Sc at the Σ7 (321)[-111] symmetric tilt grain boundary in bcc Mo (one solute atom per 0.93 nm²) was studied in DFT (PBEsol) (remark: the same calculation in r2SCAN missed its lab check), where its segregation energy from a substitutional site in bulk Mo (negative if bound) (most stable site) equals -0.69 eV.